Calculated properties

Formula & Space group & Theory & Result \\
\hline
Pd(O$_{2}$)F$_{2}$ & P$\bar{1}$ & hybrid DFT (HSE06) & calculated least direct gap 2.21 eV; calculated band gap with spin-orbit coupling 2.16 eV \\
AuNbS2 & P-6m2 & DFT (r2SCAN) & bulk over shear modulus 2.36; longitudinal sound speed 4.79 km/s; transverse sound speed 2.49 km/s; mean sound speed 2.79 km/s; Debye temperature 313 K; minimum lattice thermal conductivity 0.77 W/(m K) \\